crystal; space group; system; functional; surface energy [J/m2]
orthorhombic YCo₂Si(001); Cmcm, No. 63; terminated by YCo₂Si over YCo₂Si; r2SCAN; 1.98
cubic HoIr₂(100); Fd-3m, No. 227; terminated by a half layer of Ho over 2 Ir; r2SCAN; 2.15
Ni3P; I-4; (100) surface, ending in Ni over P; r2SCAN; 1.86
monoclinic PSe(100); P2₁/c, No. 14; terminated by Se over PSe; r2SCAN+rVV10; 0.13